ZrP2S6 (C2/m) by HSE06 => calculated band gap 1.7 eV
LaNbF7 (lanthanum niobium fluoride) (P2_1/c, No. 14) by r2SCAN+rVV10 => calculated band gap 2.5 eV
Mg3MoO6 (magnesium molybdenum oxide) (R3, No. 146), without spin polarization by r2SCAN+U => calculated band gap 2.9 eV
ThMn4Al8 intermetallic (I4/mmm, No. 139) by r2SCAN => calculated band gap 0.0 eV
CuAl3As2Se2 (P-4m2, No. 115) by HSE06 => calculated band gap 2.0 eV
MnCuGe (manganese copper germanide) (F-43m, No. 216) by r2SCAN => calculated band gap 0.0 eV
Zr2MoO7 (zirconium molybdenum oxide) (P-1, No. 2) by r2SCAN+rVV10 => calculated band gap 1.6 eV
Sn3S5 (tin sulfide) (Cmcm, No. 63) by r2SCAN+rVV10 => calculated band gap 0.5 eV